revPBE+D3(BJ) predicts that ordered In₀.₅Ga₀.₅Se in P6̄m2 has a lowest zone-center optical phonon frequency (negative if imaginary) of 19.25 cm-1. PBE+D3(BJ) gives trigonal elemental selenium in P3₂21 (uniaxial strain ∥ [112̄0]: -1.5%) a lowest zone-center optical phonon frequency (negative if imaginary) of 126.8 cm-1. PET-OMat-S (machine-learned potential) gives Pb2TeS in R-3m (+3% biaxial strain in the (0001) plane, other dimensions held) a lowest zone-center optical phonon frequency (negative if imaginary) of -56.61 cm-1. DFT (PBEsol) predicts that ordered HgSe₀.₅Te₀.₅ in P4̄m2 (fixed Cd₂SeTe cell) has a lowest zone-center optical phonon frequency (negative if imaginary) of 12.68 cm-1. EAM (force field) gives Fe₂CoNi in P4/mmm a lowest zone-center optical phonon frequency (negative if imaginary) of 194.6 cm-1. DFT (PBEsol) gives ordered Mg₀.₅Zn₀.₅Se in R3m (pressurized to 1.5 GPa) a lowest zone-center optical phonon frequency (negative if imaginary) of 48.92 cm-1. Experiment gives unstrained AlAs (zincblende, F-43m) an electronic permittivity of 8.18. DFT (PBE) gives AlAs in P63mc (on the lattice of AlP) a lowest zone-center optical phonon frequency (negative if imaginary) of 52.51 cm-1 and an average high-frequency dielectric constant of 9.021. PBE+D3(BJ) gives W2SSe3 in Pmn21 (-2.25% biaxial strain in the (001) plane, other dimensions held) a lowest zone-center optical phonon frequency (negative if imaginary) of 29.82 cm-1. DFT-LDA predicts that Ba₂ZrTiO₆ in P4mm (fixed Pb₂ZrTiO₆ cell) has a lowest zone-center optical phonon frequency (negative if imaginary) of -76.31 cm-1, an average high-frequency dielectric constant of 5.552, a long-wavelength index of refraction (isotropic average) of 2.356 and a birefringence (ne − no) of -0.094. DFT (PBEsol) gives Na₂Be₃S₄ in P6̄m2 (+1.2% (0001) biaxial strain) a lowest zone-center optical phonon frequency (negative if imaginary) of 62.75 cm-1, an average high-frequency dielectric constant of 3.817, a long-wavelength index of refraction (isotropic average) of 1.954 and a birefringence (ne − no) of -0.328. DFT (PBEsol) predicts that Sn₂NS in P4/mmm has a lowest zone-center optical phonon frequency (negative if imaginary) of -201.1 cm-1. MACE-MPA-0 (machine-learned potential) gives Ge₃SSe₂ in P3̄m1 a lowest zone-center optical phonon frequency (negative if imaginary) of -55.05 cm-1. DFT (PBE) gives ZrS2 in P42/nmc a lowest zone-center optical phonon frequency (negative if imaginary) of -64.29 cm-1. DFT (PBEsol) predicts that ordered Ta₀.₅Nb₀.₅C in P6̄ (fixed TaNbN₂ cell) has a lowest zone-center optical phonon frequency (negative if imaginary) of -108.5 cm-1. DFT (PBEsol) predicts that Al₃As₂Sb in I4̄m2 has a lowest zone-center optical phonon frequency (negative if imaginary) of 67.27 cm-1. DFT (PBE) gives ordered Al₀.₅Ga₁.₅O₃ in Cm a lowest zone-center optical phonon frequency (negative if imaginary) of 111.6 cm-1.